Simulation summary

Within r2SCAN, VPd2Au [Cmcm, no. 63] (remark: not the ground state) is found to have a ΔEf of -0.22 eV atom⁻¹.
C4H14Cl2CoN2O6 [P2_1/c, no. 14] was studied in HSE06, where its orientationally averaged effective hole mass (harmonic average) equals 4.483 m0 and its max. atomic spin moment ms equals 2.713 μ_B.
BC2V6 [R-3] (+1% biaxial strain in the (0001) plane) was studied in r2SCAN, where its (0001) out-of-plane strain equals -0.411 %.
K5AuP2 [R-3m] was studied in r2SCAN, where its C33 equals 59.33 GPa, its C44 equals 4.78 GPa, its Poisson's ratio (Hill) equals 0.319, its longitudinal sound velocity vl (polycrystalline) equals 3.366 km s⁻¹, its vt (polycrystal) equals 1.737 km s⁻¹ and its elastic Debye temperature θD equals 186.3 K.
CuAg3Zn2Si2S8 [P1, no. 1] ([010] axis strained uniaxially by -1%) was studied in PBEsol, where its calculated Eg (direct) equals 1.258 eV.
RbNaMnH6 [F-43m, no. 216] was studied in rSCAN, where its effective mass of electrons equals 2.04 m0.
MgSc2Se2Te2 [C2] was studied in r2SCAN, where its Voigt–Reuss–Hill shear modulus equals 8.51 GPa, its E_VRH equals 22.65 GPa, its Poisson's ratio (Hill) equals 0.331, its longitudinal sound velocity vl (polycrystalline) equals 3.004 km s⁻¹ and its vt (polycrystal) equals 1.509 km s⁻¹.
PdNi2Zn [P4/mmm, no. 123] (with the lattice vectors of PdNi2Al) was studied in PBEsol, where its bulk modulus B equals 191 GPa.
Within SevenNet-0+D3(BJ) (machine-learned potential), GaSCl [Amm2] (remark: doubtful: it relaxed to a cell whose proportions differ from the given one's by over 8%) is found to have a cell volume per atom of 24.2 A^3/atom.
MnNi6Ga [P-6m2, no. 187] was studied in PET-OMat-S (machine-learned potential), where its bulk modulus B equals 164 GPa.
Within PBEsol, AgNi2IO6 [R3, no. 146] (remark: not the ground state) is found to have a Voigt–Reuss–Hill shear modulus of 32.04 GPa, an E_VRH of 89.30 GPa, a C11 of 227.7 GPa, a C12 of 134.7 GPa, a C13 of 98.34 GPa and a C33 of 169.7 GPa.
Pb4SSe2Te [R3m, no. 160] was studied in PET-MAD-S 1.6 (machine-learned potential), where its minimum optical phonon frequency ω_min at the Γ point (imaginary modes negative) equals 31.53 cm^-1.